Computed values

At the RPBE//r²SCAN+rVV10 level, the reaction O-Hf(NEtMe)3* + OH → O-Hf(NEtMe)2(OH)* + NEtMe (ligand's substitution by a radical; following O-H* + Hf(NEtMe)4 → O-Hf(NEtMe)3* + HNEtMe; the grafted Hf is bonded to one O and one OH of the surface) on α-cristobalite SiO2(101) with 4.9 single Si-OH groups per nm² (1.63 nm² cell) (remark: not checked against measurements) shows an energy of the separated products relative to the separated reactants of -2.37 eV.
According to ωB97M-V//ωB97X-D3(BJ), the gas-phase dissociative ionization e⁻ + Y(OH)3 → Y(OH)2 + OH⁺ + 2 e⁻ (remark: not checked against measurements) has a thermochemical reaction threshold ΔE(0 K) of 18.33 eV.
At the r²SCAN+rVV10 level, the reaction Cl* + H* → HCl(g) (recombinative desorption) at neighbouring atoms of two dimers in one row (Si-Cl and Si-H) on otherwise clean silicon(001)-2×1 with one tin atom in the nearest like top site not bonded to the site (2.36 nm² cell) (remark: a state with two lone dangling bonds may have a lower, spin-polarized form) shows a zero-point vibrational energy (ZPVE) correction to the reaction energy for forming the separated products of -0.08 eV.
At the r²SCAN+rVV10 level, the etch step *WF4 + *F → WF5(g) (the W is an adatom, and takes F from the terrace) on W(110) with a terrace F density of 3.5 per nm² (1.13 nm² cell) (remark: not checked against measurements; the reference surface isn't in its lowest form; the surface rearranged as it relaxed) shows an E_rxn to the adsorbed product state of 0.73 eV and a ΔE_r to the lowest-energy adsorbed product found of 0.64 eV.